Simulation summary

According to DFT-PBEsol, Au1 Pd1 Sn2 [P3m1, trigonal] has a near-Fermi-level density of states (DOS, window half-width ≈ 0.4 eV) of 0.376 states/eV per atom. According to DFT (LDA), Ga1 In1 N2 [P3m1, trigonal] has a modulus of rigidity (Hill average) of 75.30 GPa, an E_Hill of 196.2 GPa, a single-crystal elastic constant C11 of 266.5 GPa, a single-crystal elastic constant C12 of 115.0 GPa and a single-crystal elastic constant C13 of 101.2 GPa. At the PET-OMat-S (machine-learned potential) level, Co3 Fe2 Mn1 [Cmmm, orthorhombic] shows a formation energy from the elements of -0.06 eV/atom. At the DFT (r2SCAN) level, Ga2 In2 Se3 Te1 [P3m1, trigonal] (remark: doubtful: the gap is so narrow that the bands may be inverted) shows a mh* (harmonic average over directions) of 0.290 m_0. At the DFT-PBE level, an atomically thin sheet of Pb2 S1 Se1 shows a VBM depth below vacuum of 4.19 eV. At the CHGNet 0.3.0 (machine-learned potential) level, F3 Nb1 Rb1 [Pm-3m, cubic] (+2.4% [110] uniaxial strain) shows a strain energy of 1.072 meV/atom and a uniaxial stress (tension positive) of 0.660 GPa. At the DFT-PBE level, Al3 Cu1 Ti2 [Cm, monoclinic] ((010) biaxial strain, ε = +0.75%) shows an average volume per atom of 15.5 Å³/atom. At the DFT-PBEsol level, potassium arsenite [Pbcm, orthorhombic] (+2% biaxial strain in (100), no Poisson relaxation) shows a lowest zone-center optical phonon frequency (negative if imaginary) of 34.49 cm⁻¹, an average high-frequency dielectric constant of 3.172 and an isotropically averaged refractive index n(λ → ∞) of 1.781. According to HSE06@PBE, Mg1 O2 Pb1 [P4mm, tetragonal] has a calculated band gap of 2.85 eV. According to rev-vdW-DF2, Se1 Sn1 Te3 W1 [P3m1, trigonal] (pressurized to 1 GPa) has a near-Fermi-level density of states (DOS, window half-width ≈ 0.2 eV) of 0.389 states/eV per atom. At the PET-OMat-S (machine-learned potential) level, Ge1 Pd2 [P6_3/mmc, hexagonal] shows an average volume per atom of 15.3 Å³/atom. According to DFT-PBE, Mo3 N4 Nb1 [Pm-3m, cubic] has a density of 8.768 g/cm³, a mean nearest-neighbour distance of 2.179 Å, a cell parameter a of 4.357 Å and a mean bond length between the Mo site and its 6 nearest neighbours of 2.179 Å.